gaseous HfH(NMe2)2, name: bis(dimethylamido)hydridohafnium
functional: ωB97M-V without VV10//ωB97X-D3(BJ)
net dipole moment: 1.83 D

gaseous GeFI3, name: fluorotriiodogermane
functional: ωB97M-V without VV10//ωB97X-D3(BJ)
net dipole moment: 1.55 D

gaseous HfF(OH)3, name: fluorotrihydroxohafnium
functional: ωB97M-V without VV10//ωB97X-D3(BJ)
net dipole moment: 2.95 D

gaseous InH2(NEtMe)
functional: PBE0-D3(BJ)
permanent electric dipole moment: 0.49 D
E_HOMO: -5.96 eV
calculated H-L gap: 4.76 eV
E_ZPE: 320.0 kJ/mol
standard molar entropy S°_m(298 K): 370 J/(mol K)
harmonic vibrational frequency of the most intense IR band: 2963 cm⁻¹

isolated Ti⁰–Xe⁰ atom pair, lowest electronic state found, positive when Xe carries the partial positive charge
functional: scalar-relativistic r²SCAN
dipole moment μ at an interatomic distance of 2 Å: 0.76 D
dipole moment μ at an interatomic distance of 2.2 Å: 1.48 D
dipole moment μ at an interatomic distance of 2.4 Å: 1.92 D
dipole moment μ at an interatomic distance of 2.6 Å: 2.04 D
dipole moment μ at an interatomic distance of 2.8 Å: 1.94 D
dipole moment μ at an interatomic distance of 3 Å: 1.68 D

gaseous IrMe2, name: dimethyliridium
functional: ωB97M-V without VV10//ωB97X-D3(BJ)
net dipole moment: 0.19 D

gaseous Al(OH)2, name: dihydroxoaluminium
functional: ωB97M-V without VV10//ωB97X-D3(BJ)
net dipole moment: 2.49 D

gaseous NHCl, name: chlorohydridonitrogen
functional: ωB97M-V without VV10//ωB97X-D3(BJ)
net dipole moment: 1.43 D

isolated C⁰–Cs⁰ atom pair, lowest electronic state found, positive when Cs carries the partial positive charge
functional: scalar-relativistic r²SCAN
dipole moment μ at an interatomic distance of 0.15 Å: 3.55 D
dipole moment μ at an interatomic distance of 0.2 Å: 3.35 D
dipole moment μ at an interatomic distance of 0.25 Å: 3.11 D
dipole moment μ at an interatomic distance of 0.3 Å: 2.74 D
dipole moment μ at an interatomic distance of 0.35 Å: 2.13 D
dipole moment μ at an interatomic distance of 0.4 Å: 2.03 D

gaseous [AlCl2(NH2)]2
functional: PBE0-D3(BJ)
permanent electric dipole moment: 0.00 D
E_HOMO: -9.11 eV
calculated H-L gap: 8.16 eV
E_ZPE: 166.9 kJ/mol
standard molar entropy S°_m(298 K): 438 J/(mol K)
harmonic vibrational frequency of the most intense IR band: 879 cm⁻¹

gaseous WCl2, name: tungsten dichloride
functional: ωB97M-V without VV10//ωB97X-D3(BJ)
remark: a ground state's spin is unsure
net dipole moment: 1.59 D

gaseous MoOCl(OH), name: chloro(hydroxo)oxomolybdenum
functional: ωB97M-V without VV10//ωB97X-D3(BJ)
net dipole moment: 3.01 D

gaseous Cu(SiH3)2(hfac), hfac: hexafluoroacetylacetonate
functional: ωB97X-D3(BJ)
net dipole moment: 3.22 D

gaseous W(CO)5(NMe3)
functional: PBE0-D3(BJ)
permanent electric dipole moment: 6.60 D
E_HOMO: -6.23 eV
calculated H-L gap: 4.32 eV
E_ZPE: 435.5 kJ/mol
standard molar entropy S°_m(298 K): 546 J/(mol K)
harmonic vibrational frequency of the most intense IR band: 2038 cm⁻¹

gaseous AlCl(NMe2)2
functional: PBE0-D3(BJ)
permanent electric dipole moment: 2.15 D
E_HOMO: -6.23 eV
calculated H-L gap: 5.77 eV
E_ZPE: 437.9 kJ/mol
standard molar entropy S°_m(298 K): 441 J/(mol K)
harmonic vibrational frequency of the most intense IR band: 2982 cm⁻¹

gaseous OsF2, name: osmium difluoride
functional: ωB97M-V without VV10//ωB97X-D3(BJ)
net dipole moment: 0.01 D